Simulation summary

CH2C(OH)CHCO adsorbed on Ru(0001) by optB88-vdW//rev-vdW-DF2 (remark: the same calculation in rev-vdW-DF2 missed its lab check on binding energies) => Gibbs free energy change on adsorption (harmonic) at 200 °C and 10 Pa -1.84 eV, Gibbs free energy change on adsorption (harmonic) at 300 °C and 10 Pa -1.52 eV, Gibbs free energy change on adsorption (harmonic) at 400 °C and 10 Pa -1.20 eV
wurtzite aluminium nitride, carbon substituting for nitrogen complexed with a nitrogen vacancy, charge +1, spin 1/2, about Cs symmetry, nucleus: Al with 4 N at 1.89 Å, 3.13 Å from the atom with the most spin by r2SCAN on HSE06 geometries => aluminum-27 nuclear quadrupole coupling eQV_zz/h -0.85 MHz, ∫(ρ↑ − ρ↓) dV over the atom's Voronoi cell 0.003 electrons
the aqueous cleavage of the Si-Si bond of Si(OH)3-SiH2BH3⁻ (a cluster model of boron-doped silicon) by F⁻, 3 further explicit waters, etchant at 1 mol/L, associative path by DLPNO-CCSD(T)/CBS//B3LYP-D4 plus ωB97M-V/SMD solvation (remark: this method missed its lab check; continuum solvation is poor at so high a charge) => Gibbs free energy barrier at 25 °C (largest rise from the reactants or any preceding minimum) 117.1 kJ/mol, log10 of the pseudo-first-order Eyring rate constant per bond in s⁻¹ at 25 °C and 1 mol/L etchant -7.7
a free-standing (010) film of 6 cation layers cut from monoclinic (P21/c) ZrO2, with 1 NH3 taken up on each face per 27 Å² cell by one-shot HSE06 on r2SCAN+rVV10 orbitals and geometries (remark: not checked against measurements) => surface energy (mean of both faces, relative to the crystal and free NH3 at 0 K) 1.0 J/m2, formation energy relative to monoclinic P21/c bulk and gas-phase NH3 at 0 K 275.3 meV per cation, adsorption energy per NH3 relative to the bare film (negative if favorable) -0.515 eV
Ga-Zn-O in the amorphous phase (Ga:Zn at. ratio 2:1), Zn atom (bonded to 5 O; 2.88 Å from the defect) at an O vacancy holding one H (charge -1; as H on metal; the missing O was bonded to 2 Ga and 1 Zn; nearest metals Ga at 1.3 Å, Ga at 2.0 Å, Zn at 2.1 Å, Ga at 3.1 Å and Ga at 3.3 Å) by HSE06 on r2SCAN geometries (remark: such values missed their lab check; a learned potential made the glass; metals trap two of the electrons, and in HSE06 such forms are almost never as stable as charge +1) => zinc-67 quadrupolar coupling C_Q -15.5 MHz
RuAl (Pm-3m), in shear on (123) along [11-1], other stresses relaxed by r2SCAN (remark: run without spin, though a magnetic state lies lower at the highest stress; past the first instability in r2SCAN) => strain perpendicular to the slip plane at a shear strain of 21% 2.9 %, strain perpendicular to the slip plane at a shear strain of 24.5% 4.4 %, strain perpendicular to the slip plane at a shear strain of 26% 5.0 %, strain perpendicular to the slip plane at a shear strain of 28% 6.0 %, strain perpendicular to the slip plane at a shear strain of 31.5% 7.6 %
ZrI4 on hydroxylated α-Al2O3(0001) with 15.3 bridging OH per nm², adsorbed without dissociation, 0.73/nm² by HSE06-D3//r2SCAN+rVV10 (remark: not checked against measurements) => adsorption energy (negative if bound) -3.44 eV
single Mo adatom on a free-standing pristine 1H-MoS2 monolayer, as adsorbed, periodic sheet model with 81 atoms by r2SCAN+rVV10 => HOMO energy referenced to vacuum at the atom-bearing face -4.73 eV, LUMO energy relative to the vacuum level on the atom's side -4.09 eV
In-Ga-O in the amorphous phase (In:Ga at. ratio 2:1), 13 O atoms (those within 4 Å of the defect) at an O vacancy (charge 0; the missing O was bonded to 1 In and 2 Ga; nearest metals Ga at 2.0 Å, In at 2.1 Å, Ga at 2.3 Å, In at 2.4 Å and In at 3.2 Å) by r2SCAN (remark: not checked against measurements; a learned potential made the glass) => initial-state ⟨EB(defect) − EB(no defect)⟩ for the O 1s level of the same atoms 0.12 eV
oxygen vacancy in amorphous Ga–Zn–O (Ga:Zn = 5:1), realization no. 7 of the 174-atom cell by r2SCAN (remark: a learned potential made the glass; not checked against measurements) => mean ΔE over all O sites (local relaxation only, reference: most stable form found), charge +2 1.69 eV, standard deviation of the energy over all O sites at charge +2, each only locally relaxed 0.77 eV
amorphous In-Ga-Zn oxide (In:Ga:Zn = 3:1:2), In atom (bonded to 5 O and 1 H; to 6 O without the defect; 1.90 Å from the defect) at interstitial H (charge -1; as H on metal; nearest metals Ga at 1.7 Å, In at 1.9 Å, Zn at 2.2 Å, Ga at 3.0 Å and In at 3.4 Å) by r2SCAN (remark: not checked against measurements; a learned potential made the glass; the structure isn't a minimum in HSE06; usually not the lowest form at this charge; without the cell's charged background, about 0.2 eV higher per unit of positive charge; with the core hole its sign may differ) => initial-state indium 1s core-electron binding energy minus its mean value in the film without defects -0.12 eV, defect-induced initial-state shift in the In 1s binding energy of the same atom 0.11 eV
TiAl3 (I4/mmm), Ge on Al's site, the lowest of the inequivalent sites by optB86b-vdW on r2SCAN geometries (remark: not checked against measurements) => solution energy of Ge relative to bulk Ge and bulk Al -0.17 eV
first transition state in the aqueous oxidation of the Ge-Ge bond of Ge(OH)3-GeH3 (a cluster model of germanium) by HO2⁻, 3 further explicit waters, etchant at 1 mol/L, multistep oxidation; at this point: Ge-O forms by B3LYP-D4/C-PCM => Ge-Ge bond distance (bond to the leaving group) 2.434 angstrom, magnitude of the imaginary frequency ν‡ 61 cm-1, interatomic distance r(Ge-O) for the developing bond 2.788 angstrom, ∠(incoming group···central atom–leaving group) 81 °
nitrided 4H-SiC/SiO2 stack with (0001) and (000-1) interfaces, C atom (bonded to 4 Si at 1.85 to 2.00 Å; 2.0 Å from the defect's centre; 1.3 Å into the 4H-SiC from the interface at the Si face (0001) of 4H-SiC) at a Si dangling bond (backed by three C) (charge -1; 0.5 Å into the 4H-SiC from the interface at the Si face (0001) of 4H-SiC) in a stack by HSE06 ΔSCF (remark: atoms' shifts narrowly missed their lab check; one small model of the interface) => C 1s binding energy minus its average over interior sites of the 4H-SiC without the defect -0.74 eV
single Zn atom on unsupported 1H-phase MoS2 monolayer with one substitutional O at an upper-face S site, adsorption site on approach from below by r2SCAN+rVV10 => Bader partial charge of zinc 0.10 e, Hirshfeld magnetic moment of Zn 0.00 μB, total spin magnetic moment 0 μB, r_min(Zn–S) 3.20 angstrom
gas-phase reaction Si(OEt)4 + HF → SiF(OEt)3 + EtOH by ωB97M-V//PBE0-D3(BJ) (remark: not checked against measurements) => 298 K reaction enthalpy -32.9 kJ/mol, ΔG_rxn at 298 K and 1 bar -50 kJ/mol, ΔG_rxn at 500 K and 1 bar -62 kJ/mol, ΔG_rxn at 700 K and 1 bar -74 kJ/mol
hafnon (hafnium(IV) silicate), hafnium vacancy complexed with an interstitial hydrogen atom, charge 0, spin 1/2, about C1 symmetry, nucleus: O with 1 Si at 1.63 Å and 2 Hf at 2.11 to 2.29 Å, 2.82 Å from the atom with the most spin by HSE06 (remark: this charge is never the stable one) => site-projected net spin of p character (PAW sphere) 0.020 electrons
rutile TiO2 with 1 Ti replaced by Gd and 1 O by F in a supercell of 8 formula units, stress-free P1 cell, most stable atomic arrangement found, axes from the ideal rutile unit cell (a ≤ b) by r2SCAN+rVV10 (remark: not checked against measurements; undoped rutile TiO2 comes out much too soft; includes local shifts around the defects) => avg. Ti polar shift ∥ a 0.010 angstrom, mean Ti polar displacement along the b axis 0.008 angstrom, mean polar off-centring of titanium along the c axis 0.009 angstrom
InGaZnO4 (amorphous), Ga atom (bonded to 4 O at 1.80 to 1.92 Å), pristine structure from quench run 1 by HSE06 on r2SCAN geometries (remark: such values missed their lab check; a learned potential made the glass) => ⁷¹Ga quadrupole coupling constant (C_Q) 13.1 MHz
cubic aluminium (Al) (Fm-3m), (311) cleavage, interlayer spacing 1.20 Å at the cleavage plane by r2SCAN => unrelaxed E_sep (opening δ = 1.4 Å) 1.562 J/m2, unrelaxed E_sep (opening δ = 1.9 Å) 1.870 J/m2, unrelaxed E_sep (opening δ = 2.6 Å) 2.104 J/m2, unrelaxed E_sep (opening δ = 3.6 Å) 2.246 J/m2, decohesion energy for complete rigid separation 2.303 J/m2
Pt in place of one Si atom 3.1 Å below the Ni-terminated δ-Ni2Si(100) surface, axes b < a < c by BEEF-vdW on rescaled rev-vdW-DF2 geometries (remark: the same calculation in rev-vdW-DF2 missed its lab check on pure metals; the clean slab may be magnetic; a whole plane shifted sideways, so it may depend on the slab's size) => ΔE_sub (Pt from Pt(s), Si to Si(s)) 1.95 eV
a-Al2O3/a-InGaZn4O7 stack, O atom (bonded to 2 Al at 1.84 to 1.85 Å and 1 In at 2.13 Å; 3.7 Å from the defect's centre; 1.6 Å into the amorphous Al2O3 from the interface) at an O vacancy with added 2 H (charge +4; 0.3 Å into the amorphous InGaZn4O7 from the interface) in a stack by HSE06 ΔSCF (remark: atoms' shifts narrowly missed their lab check; one small model of the interface; includes a wider rearrangement of the stack; atoms move off their sites; the passivant doesn't stay bonded at the defect; includes this model's interface dipole) => O 1s binding energy shift relative to the average inside the defect-free amorphous InGaZn4O7 1.22 eV
H-terminated Si(001)-(2×1) with one subsurface Ge atom directly below the reaction site, reaction H(g) + H* → H2(g) (abstraction by a radical) at a surface Si atom, surface cell area 2.36 nm² by ωB97M-V//r2SCAN+rVV10 with a CCSD(T) cluster correction (remark: not checked against measurements) => E_rxn (separated products vs. separated reactants) -1.04 eV, E_rxn with the gaseous product still adsorbed, relative to the separated reactants -1.07 eV, desorption energy of the volatile product 0.03 eV
Mo(110) with one Mo atom 2.1 Å below the surface replaced by C, C moves off-site on relaxation by BEEF-vdW on rescaled rev-vdW-DF2 geometries (remark: the same calculation in rev-vdW-DF2 missed its lab check on pure metals; a host atom moved far off its site) => substitution energy of C for Mo (C referenced to gas-phase CH4 minus 2 H2, Mo to solid Mo) 3.25 eV, energy of segregation from the corresponding site 4.4 Å deep to this site (negative if favorable) -0.60 eV
bcc Mo(110) / 7 atomic planes of N-terminated WC-type TaN(0001) / bcc Mo(110) junction, from bottom to top, 15:14:15 cell coincidence, strain no more than 0.9%, close-packed rows aligned by r2SCAN + Landauer transport (remark: this method missed its lab check on sharp joins of pure metals; an idealized interface) => area-specific resistance 22.7 fΩ m², 1 − T̄ (T̄ = mean electron transmission probability) 96.3 %, ballistic Landauer conductance per unit area 0.04235 ×10¹⁵ S/m²
natively oxidized Cu (modeled by Cu2O(100), 5.6 μ-OH/nm²) vs amorphous SiO2 (4.1 OH/nm²), initial uptake of dichlorobis(cyclopentadienyl)hafnium with no inhibitor, 10 Pa precursor partial pressure by transition-state theory on HSE06-D3(BJ)//r2SCAN+rVV10 (no better than guessing on published processes) (remark: r2SCAN+rVV10 missed its lab check on sticking probabilities; first steps on ideal surfaces, not a film's selectivity; one patch of a glass that a learned potential made; the reference surface relaxed to a lower form; the slab has a lower form; this approach missed its lab check on selectivity; uptake on SiO2 may be too low) => lg of the uptake rate on surface-oxidised Cu relative to that on SiO2, at 250 °C 2.8, lg of the uptake rate on surface-oxidised Cu relative to that on SiO2, at 350 °C 3.3
polar orthorhombic (Pca21) Hf0.5Zr0.5O2 with Ti on 6.25% of the cation sites, (111) film at +2% biaxial strain, one quasi-random Hf15Zr15Ti2O64 cell by r2SCAN (remark: not checked against measurements) => calculated bandgap energy (counting any defect levels) 3.4 eV
Ruddlesden-Popper Sr3Ti2O7 with 4 Ba for Sr in 2 formula units, lowest arrangement found, stress-free, space group Fmm2, the ideal Ruddlesden-Popper cell's axes a ≤ b by PBEsol on r2SCAN+rVV10 geometries (remark: not checked against measurements) => mean Z*aa(Ti) 6.70 e, mean Born charge of titanium in the b direction 6.70 e, mean Born effective charge Z*cc of Ti 5.73 e, mean Z*aa(O) -3.06 e, mean Born charge of oxygen in the b direction -3.06 e, mean Born effective charge Z*cc of O -2.82 e
the gas-phase reaction ZnMe2 + H2S → ZnMe(SH) + CH4 by r2SCAN-D4//PBE0-D3(BJ) (remark: not checked against measurements) => 298 K reaction enthalpy -114.4 kJ/mol
pseudomorphic iridium on tungsten (100), 3 ML thick by r2SCAN+rVV10 (remark: the slab's magnetism may be an artefact) => E_vac − EF 5.07 eV, nearest-neighbor distance from the first layer to substrate W 2.58 angstrom, average Bader charge of the first-layer atoms -0.69 e, abs(ms) per atom in the topmost layer, Hirshfeld partitioning 0.72 μB, top-layer d-band centroid relative to the Fermi energy -2.14 eV
tetragonal tungsten silicide (WSi2) (I4/mmm), C11b structure, uniaxial [001] tension superimposed on a constant hydrostatic tensile stress of 2 GPa, other stress components relaxed, stress and strain relative to the hydrostatic state by r2SCAN (remark: past the first instability in r2SCAN) => minimum phonon frequency over q-points commensurate with a small supercell at a tensile strain of 10% (excluding acoustic modes at Γ, imaginary given as negative) -1.19 THz, minimum phonon frequency over q-points commensurate with a small supercell at a tensile strain of 12.5% (excluding acoustic modes at Γ, imaginary given as negative) -2.57 THz
amorphous phase of In-Ga-Zn-O with 2:1:1 cation stoichiometry, In atom (bonded to 7 O; to 6 O without the defect; 3.81 Å from the defect) at an O vacancy holding one H (charge +1; as H on metal; the missing O was bonded to 3 In and 1 Zn; nearest metals Zn at 1.9 Å, In at 2.2 Å, In at 2.4 Å, In at 2.6 Å and In at 3.5 Å) by r2SCAN (remark: such values missed their lab check, which had only other elements; a learned potential made the glass) => ¹¹⁵In quadrupolar coupling constant C_Q -80 MHz, η (EFG) 0.63